CsKBaMnBr6 (space group P3m1) / hybrid DFT (HSE06) / highest Gamma-point phonon wavenumber of the calculated cell: 180.8 cm⁻¹ / highest spin moment of any atom: 4.671 Bohr magnetons
Pb2MgS3 (space group P-3m1) / WC / hole effective mass mh* harmonically averaged over directions: 0.234 m0
ZrNbF6 (space group Fm-3m), on the lattice of TiNbF6 / mTASK (remark: doubtful: a missing or small moment may come from starting with too little spin, or none) / density of states N(E) averaged over approximately EF ± 0.2 eV: 1.023 states/eV per atom
Sr2AgAs (space group R-3m) / DFT (PBEsol) / electron effective mass: 0.22 m0